Calculated properties

| Compound | Space group | System | Functional | Remark | Energy relative to the I41/amd phase [meV per atom] |
|---|---|---|---|---|---|
| lanthanum vanadium oxide LaVO$_4$ | I4$_1$/a, No. 88 | initialized in the I41/a phase | vdW-DF2 | - | 15.35 |
| AuCu | R-3m | - | OFR2 | doubtful: it includes the strain energy of another functional's geometry | 57.41 |